{"compound": "monteponite (cadmium oxide)", "method": "HSE06 hybrid DFT", "calculated band gap [eV]": 0.89, "experiment": "optical gap = 2.5 eV"}
{"compound": "Sc2ZrZnN", "space_group": "P4/mmm", "method": "DFT (PBEsol)", "energy of formation [eV per atom]": -1.02}
{"compound": "Mg3Al3Sb3SO2", "space_group": "Cm", "method": "r2SCAN meta-GGA", "density [g/cm³]": 3.620, "mean distance to the nearest neighbour [Å]": 2.175, "lattice constant a [Å]": 7.006, "lattice constant b [Å]": 12.14, "lattice constant c [Å]": 6.692, "β of the conventional cell [°]": 109.9}
{"compound": "Tl2SnCd2Te4", "space_group": "C2/m", "method": "DFT (PBEsol)", "remark": "doubtful", "mean electronic relative permittivity": 16.33, "long-wavelength refractive index (mean over directions)": 4.041}
{"compound": "GaLiSeS", "space_group": "I2_12_12_1, no. 24", "method": "r2SCAN+D4", "calculated band gap [eV]": 3.20}
{"compound": "InAg3", "space_group": "P-6m2, no. 187", "system": "lattice fixed to that of Ag3Al", "method": "rSCAN", "density of states within about 0.2 eV of the Fermi level [states/eV per atom]": 0.207, "mean Fermi velocity [10⁵ m/s]": 12.11}
{"compound": "AlLiRb2Cl6", "space_group": "Fm-3m, no. 225", "method": "HSE06 hybrid DFT", "energy of formation [eV per atom]": -1.89}
{"compound": "ordered Zn0.5Hg0.5C2N2Se1.5S0.5", "space_group": "P1, no. 1", "method": "r2SCANh", "calculated smallest direct gap [eV]": 3.656}
{"compound": "WPt8", "space_group": "I4/mmm", "method": "r2SCAN meta-GGA", "lowest optical phonon at the zone centre (negative if imaginary) [cm⁻¹]": 80.28}
{"compound": "ScNbW4", "space_group": "F-43m", "system": "on the lattice of ScZrW4", "method": "PBEsol+DMFT", "calculated band gap [eV]": 0.00}
{"compound": "WTaSe3S", "space_group": "Pm, no. 6", "method": "rMS-RPBEl", "remark": "doubtful: it includes the strain energy of another functional's geometry", "energy of formation [eV per atom]": -0.61}
{"compound": "W5Ti3", "space_group": "Im-3m, no. 229", "method": "HSE06 hybrid DFT", "density of states within about 0.2 eV of the Fermi level [states/eV per atom]": 1.049}
{"compound": "GaCuBaSi2", "space_group": "I-4m2, no. 119", "method": "MS-B86bl", "volume [Å³ per atom]": 19.8}
{"compound": "BaAg2Br8", "space_group": "I422", "system": "-1% uniaxial strain along [110]", "method": "PET-MAD-S 1.6 (machine-learned potential)", "remark": "doubtful: it relaxed to a cell whose proportions differ from the given one's by over 8%; without LO-TO splitting", "top optical phonon [cm⁻¹]": 247}
{"compound": "Al5Nb3As", "space_group": "C2, no. 5", "method": "PET-OMat-S (machine-learned potential)", "lowest optical phonon at the zone centre (negative if imaginary) [cm⁻¹]": 95.43}
{"compound": "cristobalite-type boron arsenate", "system": "+1.2% biaxial strain parallel to (110)", "method": "GW (G₀W₀@r2SCAN)", "calculated smallest direct gap [eV]": 8.494}